Computed values

r2SCAN run on wurtzite ZnO co-doped with Li (4.17% of cation sites) and Sc (4.17% of cation sites), stress-free, one quasi-random Zn44Li2Sc2O48 cell (remark: not checked against measurements) finished: longitudinal sound speed along c at open circuit = 6.33 km/s
CCSD(T)//PBE0-D3(BJ) run on gas-phase reaction Al(iBu)Cl2 → AlHCl2 + Me2C=CH2 (remark: not checked against measurements) finished: reaction enthalpy at 298 K = 110.2 kJ/mol
r2SCAN+rVV10//rev-vdW-DF2 run on elementary step Ta(CH2)(CH3)2Cl2(ad) → Ta(CH3)2Cl2(ad) + CH2(ad) on ε-TaN(10-11) terminated by N atoms (remark: this method puts whole depositions too far uphill) finished: reaction energy (each species adsorbed separately) = -0.49 eV
transition-state theory with Eckart tunneling on ωB97M-V//ωB97X-D3(BJ) run on gas-phase addition MoO2(acac)2 + H2 → Mo(acac)2(OH)2, acac: acetylacetonate (remark: not checked against measurements; needs a change of spin, so may be far slower; may be far slower at low pressure; a path in another spin may be far faster) finished: log10 of the rate constant in cm³ molecule⁻¹ s⁻¹ (100 °C, singlet path, high-pressure limit) = -37.0, log10 of the rate constant in cm³ molecule⁻¹ s⁻¹ (200 °C, singlet path, high-pressure limit) = -32.6, log10 of the rate constant in cm³ molecule⁻¹ s⁻¹ (300 °C, singlet path, high-pressure limit) = -29.3, log10 of the rate constant in cm³ molecule⁻¹ s⁻¹ (400 °C, singlet path, high-pressure limit) = -26.9
transition-state theory on r2SCAN+rVV10 run on bare W(110), (cyclopentadienyl)tris(dimethylamido)hafnium adsorbed on a full inhibitor layer of diethyl sulfide (bound by Et2S → C2H5S* + C2H5*; 2.7 per nm²), 1.48 nm² cell (remark: not checked against measurements; with estimated vibrations) finished: Arrhenius activation energy of molecular desorption (250 °C) = 0.67 eV, log10 of the prefactor of molecular desorption in s⁻¹ (250 °C) = 19.1, log10 of the rate constant of molecular desorption in s⁻¹ (150 °C) = 11.1, log10 of the rate constant of molecular desorption in s⁻¹ (250 °C) = 12.7
HSE06 on r2SCAN geometries run on a-In-Zn-O (cation ratio In:Zn = 1:1), O atom (bonded to 3 In and 2 Zn; to 2 In and 2 Zn without the defect; 2.60 Å from the defect) at an O vacancy holding two H (charge 0; as two H on metals; the missing O was bonded to 4 In; nearest metals In at 2.1 Å, In at 2.2 Å, In at 2.2 Å, In at 2.3 Å and Zn at 3.5 Å) (remark: such values missed their lab check; a learned potential made the glass) finished: quadrupole coupling C_Q of ¹⁷O = -3.04 MHz
HSE06 (partly with r2SCAN force constants) + T-matrix and Boltzmann transport run on zinc-blende InP (F-43m), interstitial Li, charge +1, no free-carrier scattering (remark: the same calculation in r2SCAN missed its lab check on dopants that give free carriers; the defect's scattering is probably a little low) finished: lattice thermal conductivity at 300 K (1e17 defects/cm³) = 71.7 W/(m K), lattice thermal conductivity at 300 K (1e18 defects/cm³) = 71.2 W/(m K), lattice thermal conductivity at 300 K (1e19 defects/cm³) = 67.4 W/(m K), lattice thermal conductivity at 300 K (1e20 defects/cm³) = 48.4 W/(m K), lattice thermal conductivity at 300 K (1e21 defects/cm³) = 22.8 W/(m K)
ωB97M-V//r2SCAN+rVV10 run on amorphous HfO2 surface with an F coverage of 6.7 nm⁻², ligand transfer F* + SiBr4 → Br* + SiFBr3, which hands Br to a top Hf atom (originally bonded to 5 F and 1 O), 1.19 nm² cell (remark: not checked against measurements; one patch of a glass that a learned potential made; the surface is metastable, as it has a lower form) finished: adsorption energy before reaction (negative if bound) = -0.83 eV, reaction energy (from the separated reactants to the separated products) = -0.31 eV, reaction energy (from the separated reactants to the adsorbed products, before desorption) = -0.96 eV, desorption energy of the gaseous product = 0.65 eV
rev-vdW-DF2 run on single silver atom substituted into the tantalum lattice 2.2 Å beneath the (110) face finished: height of Ag above the clean surface's top atoms = -2.32 Å, displacement of Ag from the lattice site = 0.08 Å, distance from Ag to the nearest Ta = 2.86 Å, Bader charge of Ag = -0.87 e, largest displacement of a host atom = 0.07 Å
rev-vdW-DF2 run on I2 adsorbed on Al-terminated γ-TiAl(110) (remark: this method missed its lab check on binding energies) finished: harmonic free energy of adsorption at 10 Pa (200 °C) = -0.14 eV, harmonic free energy of adsorption at 10 Pa (300 °C) = 0.09 eV, harmonic free energy of adsorption at 10 Pa (400 °C) = 0.32 eV
ωB97M-V without VV10//ωB97X-D3(BJ) run on gaseous TiI2, name: titanium diiodide finished: dipole moment = 0.00 D
ωB97M-V/SMD//B3LYP-D4 run on Si–Si backbond rupture by F⁻ in an aqueous medium at a Si(100) site modeled as SiH2-Si on an edge of a Si10 cage with H termination, 3 further explicit waters, etchant at 1 mol/L, direct path with no adduct (remark: this method missed its lab check) finished: gas-phase electronic part of the Gibbs energy barrier at 25 °C = -62.5 kJ/mol, continuum solvation part of the Gibbs energy barrier at 25 °C = 97.5 kJ/mol, zero-point part of the Gibbs energy barrier at 25 °C = -1.1 kJ/mol, thermal enthalpy part of the Gibbs energy barrier at 25 °C = -2.3 kJ/mol, entropic (-TΔS) part of the Gibbs energy barrier at 25 °C = 62.7 kJ/mol